Computed values

| Crystal | Case | Theory | Remark | Result |
|---|---|---|---|---|
| Ru(0001)-p(2×2)-O (θ = 1/4, hcp sites) | C atom (bonded to 2 F and C, and to Ru of the surface) of intact adsorbed hexafluorobutadiene, surface coverage 0.99 nm⁻² | r2SCAN on r2SCAN+rVV10 geometries | at best metastable, as a reacted form is lower; a bond of the surface opens | atoms-in-molecules (AIM) charge on C in the ground state 1.06 e; C Bader charge (core-hole state, incl. hole charge) 0.25 e; screening electrons gained by the adsorbate with the core hole (Bader count, which overstates charge transfer) 0.84 |
| (101) face of alpha-cristobalite SiO2 carrying 4.9 hydroxyls per square nanometre as single silanols | C atom (in C4H12NOSi; bonded to 3 H and N; one of 2 alike) of the adsorbed product of the step O-SiMe2(NMe2)* + N2O → O-SiMe(NMe2)(OMe)* + N2 (earlier: SiMe2(NMe2)2 binds at O-H and loses NMe2 as HNMe2), surface coverage 0.61 nm⁻² | r2SCAN on r2SCAN+rVV10 geometries | the product may have lower forms | atoms-in-molecules (AIM) charge on C in the ground state 0.33 e; C Bader charge (core-hole state, incl. hole charge) -0.78 e; screening electrons gained by the adsorbate with the core hole (Bader count, which overstates charge transfer) 0.07; spread of the C 1s initial-state shifts across like atoms (highest minus lowest) 0.23 eV |
| clean (110) surface of tungsten | C atom (bonded to H, N and C, and to W of the surface; one of 2 alike) of intact adsorbed 1,3-dimethylimidazol-2-ylidene, surface coverage 0.88 nm⁻² | r2SCAN on r2SCAN+rVV10 geometries | - | atoms-in-molecules (AIM) charge on C in the ground state 0.03 e; C Bader charge (core-hole state, incl. hole charge) -0.88 e; screening electrons gained by the adsorbate with the core hole (Bader count, which overstates charge transfer) 0.82 |
| hydroxylated monoclinic HfO2(-111), with 2.3 terminal OH and 2.3 bridging OH per nm² | C atom (bonded to H, C and N; 1.5 Å above the adsorbate-free surface's top heavy atom) of intact adsorbed imidazole, coverage 0.76 per nm² | r2SCAN on r2SCAN+rVV10 geometries | - | atoms-in-molecules (AIM) charge on C in the ground state 0.52 e; C Bader charge (core-hole state, incl. hole charge) -0.78 e; screening electrons gained by the adsorbate with the core hole (Bader count, which overstates charge transfer) 0.12 |